DFT results

Crystal; System; Method; Remark; Result
amorphous In-Ga-Zn-O (In:Ga:Zn = 2:3:1); O atom (bonded to 3 Ga at 1.83 to 1.89 Å), defect-free quenched configuration #8; HSE06 on r²SCAN geometries; "such values missed their lab check; a learned potential made the glass"; NQCC C_Q for ¹⁷O 6.01 MHz
amorphous form of In2O3; "O atom (bonded to 4 In; 2.63 Å from the defect) at interstitial H (charge -1; as a hydroxyl; nearest metals In at 2.5 Å, In at 2.6 Å, In at 2.8 Å, In at 2.9 Å and In at 3.3 Å)"; LAK on r²SCAN geometries; "such values missed their lab check; a learned potential made the glass; it may ionize in a larger cell; metals trap two of the electrons, and in HSE06 such forms are almost never as stable as charge +1"; NQCC C_Q for ¹⁷O 3.87 MHz
amorphous In-Ga-Zn-O (In:Ga:Zn = 1:4:1); "O atom (bonded to 2 Ga and 1 Zn; 2.69 Å from the defect) at an O vacancy holding one H (charge +1; as H on metal; the missing O was bonded to 1 In and 2 Ga; nearest metals Ga at 1.8 Å, Ga at 1.9 Å, In at 2.4 Å, Ga at 3.2 Å and Ga at 3.5 Å)"; LAK on r²SCAN geometries; "such values missed their lab check; a learned potential made the glass"; NQCC C_Q for ¹⁷O -4.84 MHz
gallium zinc oxide (amorphous, 5 Ga per 1 Zn); "O atom (bonded to 3 Ga; 3.43 Å from the defect) at an O vacancy with one H 2.9 Å away (charge -1; as H on metal; the missing O was bonded to 3 Ga; the metals nearest to the vacant site are Ga at 1.6 Å, Ga at 1.6 Å, Ga at 2.1 Å, Ga at 3.4 Å and Ga at 3.4 Å)"; LAK on r²SCAN geometries; "such values missed their lab check; a learned potential made the glass; metals trap two of the electrons"; NQCC C_Q for ¹⁷O 5.64 MHz
gallium zinc oxide (amorphous, 1 Ga per 1 Zn); O atom (bonded to 2 Ga and 2 Zn at 1.89 to 2.16 Å), defect-free quenched configuration #5; DFT (r2SCAN); "such values missed their lab check; a learned potential made the glass"; "NQCC C_Q for ¹⁷O -3.59 MHz; electric field gradient asymmetry parameter 0.45"
gallium zinc oxide (amorphous, 2 Ga per 1 Zn); "O atom (bonded to 2 Ga and 1 Zn; 3.47 Å from the defect) at an O vacancy (charge +2; the missing O was bonded to 2 Ga and 1 Zn; nearest metals Zn at 2.6 Å, Zn at 3.0 Å, Ga at 3.1 Å, Ga at 3.2 Å and Ga at 3.6 Å)"; LAK on r²SCAN geometries; "such values missed their lab check; a learned potential made the glass"; NQCC C_Q for ¹⁷O 5.01 MHz
amorphous In-Ga-Zn-O (In:Ga:Zn = 10:1:1); "O atom (bonded to 3 In; to 4 In without the defect; 3.84 Å from the defect) at an O vacancy (charge +2; the missing O was bonded to 2 In and 1 Ga; nearest metals Ga at 1.3 Å, In at 2.4 Å, In at 2.5 Å, Zn at 2.9 Å and In at 3.3 Å)"; HSE06 on r²SCAN geometries; "such values missed their lab check; a learned potential made the glass; includes a lasting rearrangement of the glass"; NQCC C_Q for ¹⁷O 3.46 MHz
indium gallium oxide (amorphous, 2 In per 1 Ga); O atom (bonded to 3 In at 2.05 to 2.11 Å), defect-free quenched configuration #3; DFT (r2SCAN); "such values missed their lab check; a learned potential made the glass"; "NQCC C_Q for ¹⁷O 4.84 MHz; electric field gradient asymmetry parameter 0.41"
amorphous InGaZnO4 of low density (5.24 g/cm³); "O atom (bonded to 2 Ga and 2 Zn; 2.49 Å from the defect) at an O vacancy (charge 0; the missing O was bonded to 2 Ga and 1 Zn; nearest metals Ga at 1.3 Å, Ga at 1.5 Å, Zn at 3.1 Å, Ga at 3.9 Å and In at 3.9 Å)"; DFT (r2SCAN); "such values missed their lab check; a learned potential made the glass"; "NQCC C_Q for ¹⁷O -2.93 MHz; electric field gradient asymmetry parameter 0.70"
amorphous In-Ga-Zn-O (In:Ga:Zn = 2:1:3); "O atom (bonded to 3 In and 1 Zn; to 2 In and 2 Zn without the defect; 3.85 Å from the defect) at interstitial H (charge -1; as H on metal; nearest metals Zn at 1.7 Å, Zn at 1.8 Å, Zn at 1.9 Å, Ga at 3.5 Å and In at 3.5 Å)"; HSE06 on r²SCAN geometries; "such values missed their lab check; a learned potential made the glass; usually not the lowest form at this charge; includes a lasting rearrangement of the glass"; NQCC C_Q for ¹⁷O -2.58 MHz
indium gallium oxide (amorphous, 1 In per 1 Ga); "O atom (bonded to 2 In and 1 Ga; 2.48 Å from the defect) at an O vacancy holding one H (charge -1; as H on metal; the missing O was bonded to 3 In and 1 Ga; nearest metals In at 1.6 Å, Ga at 1.7 Å, In at 2.4 Å, In at 2.4 Å and Ga at 3.6 Å)"; LAK on r²SCAN geometries; "such values missed their lab check; a learned potential made the glass; metals trap two of the electrons, and in HSE06 such forms are almost never as stable as charge +1"; NQCC C_Q for ¹⁷O 5.19 MHz
indium zinc oxide (amorphous, 2 In per 1 Zn); "O atom (bonded to 2 In and 1 Zn; 3.12 Å from the defect) at two interstitial H from a split H2 (charge 0; as one H on metal and a hydroxyl; the metals nearest to either H are Zn at 1.7 Å, In at 2.1 Å, In at 2.6 Å, In at 2.8 Å and In at 2.9 Å)"; LAK on r²SCAN geometries; "such values missed their lab check; a learned potential made the glass"; NQCC C_Q for ¹⁷O 5.05 MHz
indium zinc oxide (amorphous, 1 In per 1 Zn); "O atom (bonded to 2 In and 2 Zn; 2.99 Å from the defect) at an O vacancy holding one H (charge +1; as H on metal; the missing O was bonded to 2 In and 2 Zn; nearest metals Zn at 1.9 Å, In at 2.1 Å, Zn at 2.6 Å, In at 3.0 Å and In at 3.6 Å)"; LAK on r²SCAN geometries; "such values missed their lab check; a learned potential made the glass"; NQCC C_Q for ¹⁷O 1.89 MHz
amorphous In-Ga oxide (In:Ga = 1:5); O atom (bonded to 1 In and 2 Ga at 1.83 to 2.18 Å) (the higher in coupling of 2 such), defect-free, quenched sample 6; DFT (r2SCAN); "such values missed their lab check; a learned potential made the glass"; "NQCC C_Q for ¹⁷O 5.46 MHz; electric field gradient asymmetry parameter 0.54"
amorphous In-Ga-Zn oxide (In:Ga:Zn = 3:1:1); "O atom (neighbours In at 2.01 Å (which has 5 O), In at 2.05 Å (5 O), In at 2.09 Å (5 O); 2.54 Å from the defect) at an O vacancy with one H 2.9 Å away (charge -1; as H on metal; the missing O was bonded to 2 In, 1 Ga and 1 Zn; the metals nearest to the vacant site are In at 1.4 Å, Ga at 1.7 Å, In at 2.5 Å, Zn at 2.5 Å and In at 3.6 Å)"; HSE06 on r²SCAN geometries; "such values missed their lab check; a learned potential made the glass; metals trap two of the electrons, and in HSE06 such forms are almost never as stable as charge +1"; "NQCC C_Q for ¹⁷O 5.07 MHz; electric field gradient asymmetry parameter 0.60"
indium zinc oxide (amorphous, 5 In per 1 Zn); "O atom (bonded to 3 In and 1 Zn; 3.46 Å from the defect) at interstitial H (charge -1; as a hydroxyl; nearest metals In at 2.6 Å, In at 2.8 Å, In at 2.8 Å, In at 2.8 Å and In at 2.8 Å)"; DFT (r2SCAN); "such values missed their lab check; a learned potential made the glass; it may ionize in a larger cell; metals trap two of the electrons, and in HSE06 such forms are almost never as stable as charge +1; includes a lasting rearrangement of the glass"; "NQCC C_Q for ¹⁷O 3.47 MHz; electric field gradient asymmetry parameter 0.41"
amorphous form of Ga2O3; "O atom (of a hydroxyl; neighbours Ga at 1.90 Å (which has 5 O), Ga at 2.10 Å (6 O); H at 0.973 Å; 0.97 Å from the defect) at interstitial H (charge +1; as a hydroxyl; nearest metals Ga at 2.3 Å, Ga at 2.6 Å, Ga at 2.7 Å, Ga at 2.7 Å and Ga at 2.9 Å)"; HSE06 on r²SCAN geometries; "such values missed their lab check; a learned potential made the glass"; "NQCC C_Q for ¹⁷O -6.10 MHz; electric field gradient asymmetry parameter 0.77"
amorphous In-Ga-Zn-O (In:Ga:Zn = 1:3:6); "O atom (bonded to 1 Ga and 3 Zn; 3.36 Å from the defect) at an O vacancy (charge +2; the missing O was bonded to 4 Zn; nearest metals Zn at 2.4 Å, Zn at 2.8 Å, Zn at 3.0 Å, Zn at 3.1 Å and Ga at 3.6 Å)"; DFT (r2SCAN); "such values missed their lab check; a learned potential made the glass; includes a lasting rearrangement of the glass"; "NQCC C_Q for ¹⁷O 2.97 MHz; electric field gradient asymmetry parameter 0.20"
amorphous In-Ga-Zn oxide (In:Ga:Zn = 1:2:1); "O atom (bonded to 2 In, 1 Ga and 1 Zn; 3.59 Å from the defect) at interstitial H (charge +1; as a hydroxyl; nearest metals Zn at 2.4 Å, Ga at 2.5 Å, In at 2.7 Å, Zn at 2.8 Å and Zn at 2.9 Å)"; HSE06 on r²SCAN geometries; "such values missed their lab check; a learned potential made the glass"; NQCC C_Q for ¹⁷O -3.59 MHz
amorphous In-Ga-Zn oxide (In:Ga:Zn = 3:2:1); "O atom (bonded to 2 In and 1 Ga; 2.71 Å from the defect) at an O vacancy (charge 0; the missing O was bonded to 2 In and 1 Ga; nearest metals In at 1.5 Å, In at 1.8 Å, Ga at 2.2 Å, In at 3.6 Å and Ga at 3.7 Å)"; LAK on r²SCAN geometries; "such values missed their lab check; a learned potential made the glass; the structure isn't a minimum in HSE06"; NQCC C_Q for ¹⁷O 4.84 MHz
indium gallium oxide (amorphous, 3 In per 1 Ga); O atom (bonded to 4 In at 2.17 to 2.25 Å), defect-free quenched configuration #7; HSE06 on r²SCAN geometries; "such values missed their lab check; a learned potential made the glass; the sign means little, as η is near 1"; NQCC C_Q for ¹⁷O 1.58 MHz
amorphous In-Ga-Zn oxide (In:Ga:Zn = 3:1:2); "O atom (bonded to 2 In and 1 Ga; 2.56 Å from the defect) at an O vacancy holding two H (charge +2; as one H on metal and a hydroxyl; the missing O was bonded to 4 In; nearest metals In at 2.1 Å, In at 2.3 Å, In at 2.3 Å, In at 2.6 Å and Ga at 3.5 Å)"; LAK on r²SCAN geometries; "such values missed their lab check; a learned potential made the glass"; NQCC C_Q for ¹⁷O 4.89 MHz
amorphous In-Ga oxide (In:Ga = 1:2); "O atom (bonded to 1 In and 2 Ga; 2.88 Å from the defect) at interstitial H (charge +1; as a hydroxyl; nearest metals Ga at 2.3 Å, Ga at 2.7 Å, In at 2.7 Å, Ga at 2.8 Å and Ga at 2.9 Å)"; LAK on r²SCAN geometries; "such values missed their lab check; a learned potential made the glass; includes a lasting rearrangement of the glass"; NQCC C_Q for ¹⁷O 5.55 MHz
amorphous In-Zn oxide (In:Zn = 1:2); "O atom (bonded to 4 Zn; 3.55 Å from the defect) at interstitial H (charge -1; as a hydroxyl; nearest metals Zn at 2.5 Å, Zn at 2.7 Å, In at 2.8 Å, Zn at 2.8 Å and In at 3.1 Å)"; DFT (r2SCAN); "such values missed their lab check; a learned potential made the glass; it may ionize in a larger cell; metals trap two of the electrons, and in HSE06 such forms are almost never as stable as charge +1; includes a lasting rearrangement of the glass"; "NQCC C_Q for ¹⁷O -1.66 MHz; electric field gradient asymmetry parameter 0.52"
indium zinc oxide (amorphous, 1 In per 3 Zn); "O atom (bonded to 2 In and 2 Zn; 3.34 Å from the defect) at an O vacancy (charge +2; the missing O was bonded to 1 In and 3 Zn; nearest metals Zn at 2.1 Å, Zn at 2.1 Å, In at 2.5 Å, Zn at 2.8 Å and In at 3.3 Å)"; LAK on r²SCAN geometries; "such values missed their lab check; a learned potential made the glass"; NQCC C_Q for ¹⁷O 3.60 MHz
amorphous In-Ga-Zn-O (In:Ga:Zn = 4:2:3); "O atom (bonded to 3 In; 2.94 Å from the defect) at an O vacancy with one H 3.4 Å away (charge -1; as H on metal; the missing O was bonded to 1 In, 1 Ga and 2 Zn; the metals nearest to the vacant site are In at 1.4 Å, In at 2.1 Å, In at 2.1 Å, Zn at 3.0 Å and Ga at 3.4 Å)"; HSE06 on r²SCAN geometries; "such values missed their lab check; a learned potential made the glass; metals trap two of the electrons, and in HSE06 such forms are almost never as stable as charge +1"; NQCC C_Q for ¹⁷O 4.80 MHz
indium zinc oxide (amorphous, 1 In per 5 Zn); O atom (bonded to 2 In and 2 Zn at 1.97 to 2.25 Å), defect-free quenched configuration #5; HSE06 on r²SCAN geometries; "such values missed their lab check; a learned potential made the glass"; NQCC C_Q for ¹⁷O 0.92 MHz
amorphous In-Ga-Zn oxide (In:Ga:Zn = 1:1:2); "O atom (neighbours Zn at 1.91 Å (which has 3 O), Ga at 1.92 Å (4 O), In at 2.22 Å (6 O), Zn at 2.30 Å (3 O); 2.72 Å from the defect) at an O vacancy holding one H (charge -1; as H on metal; the missing O was bonded to 1 In and 3 Zn; nearest metals Zn at 1.7 Å, In at 1.8 Å, Zn at 2.2 Å, Zn at 2.5 Å and Zn at 3.5 Å)"; HSE06 on r²SCAN geometries; "such values missed their lab check; a learned potential made the glass; it may ionize in a larger cell; metals trap two of the electrons, and in HSE06 such forms are almost never as stable as charge +1"; "NQCC C_Q for ¹⁷O 3.59 MHz; electric field gradient asymmetry parameter 0.37"
gallium zinc oxide (amorphous, 1 Ga per 2 Zn); O atom (bonded to 1 Ga and 2 Zn at 1.82 to 1.94 Å), defect-free quenched configuration #6; DFT (r2SCAN); "such values missed their lab check; a learned potential made the glass"; "NQCC C_Q for ¹⁷O 4.69 MHz; electric field gradient asymmetry parameter 0.71"
amorphous In-Ga-Zn-O (In:Ga:Zn = 5:1:3); "O atom (bonded to 1 In and 2 Zn; to 3 In and 1 Zn without the defect; 1.86 Å from the defect) at an O vacancy (charge +2; the missing O was bonded to 3 In and 1 Zn; nearest metals Zn at 2.1 Å, In at 2.5 Å, In at 2.6 Å, In at 2.8 Å and Zn at 3.1 Å)"; HSE06 on r²SCAN geometries; "such values missed their lab check; a learned potential made the glass; includes a lasting rearrangement of the glass"; NQCC C_Q for ¹⁷O 5.42 MHz
gallium zinc oxide (amorphous, 1 Ga per 5 Zn); O atom (bonded to 1 Ga and 3 Zn at 1.90 to 2.36 Å), defect-free quenched configuration #4; DFT (r2SCAN); "such values missed their lab check; a learned potential made the glass"; "NQCC C_Q for ¹⁷O -2.73 MHz; electric field gradient asymmetry parameter 0.86"
amorphous In-Ga-Zn-O (In:Ga:Zn = 4:1:1); "O atom (bonded to 2 Ga and 2 Zn; 3.54 Å from the defect) at interstitial H (charge +1; as a hydroxyl; nearest metals Zn at 2.3 Å, Ga at 2.5 Å, In at 2.6 Å, In at 3.4 Å and In at 3.4 Å)"; DFT (r2SCAN); "such values missed their lab check; a learned potential made the glass; includes a lasting rearrangement of the glass"; "NQCC C_Q for ¹⁷O -3.86 MHz; electric field gradient asymmetry parameter 0.69"